Simulation summary

Mg3AuAg2 in #123, (101)-oriented surface, d_slab = 9.3 Å by LDA => electronic density of states near the Fermi level (within about 0.2 eV) 0.346 states/eV per atom
K4Na2AsBi in P-6m2, Se substituting for Bi, 1 in 4 by BLYP (remark: doubtful: it includes the strain energy of another functional's geometry) => ΔE_sub -1.13 eV